DFT results

Ga2Al3NSb4 (space group R3m)
functional: r²SCAN
density: 4.743 g/cm³
mean distance to the nearest neighbour: 2.432 Å
lattice constant a: 4.152 Å
lattice constant c: 50.76 Å
mean distance from the Sb site to its 4 nearest neighbours: 2.615 Å

Ag2CuF4 (space group Cmce), (001) in-plane biaxial strain of +1%, no out-of-plane cell relaxation
functional: PBEsol
net magnetic moment: 0.14 μB/atom

Cd4SSeTe2 (space group C2/m)
functional: PBEsol
volume: 23.8 Å³/atom

In6Al2O (space group Fm-3m)
functional: PET-OMat-S (machine-learned potential)
volume: 23.1 Å³/atom